compound	space group	method	ε$_s$	observed
zirconium titanium oxide ZrTiO$_4$	Pc, monoclinic	r2SCAN meta-GGA	26.6	ZrTiO4 (alpha-PbO2 type, Pbcn): static permittivity = 42.4 (ceramic, at 8.3 GHz)
Bi$_4$Si$_9$O$_{24}$	P-6, hexagonal	r2SCAN meta-GGA	8.4	-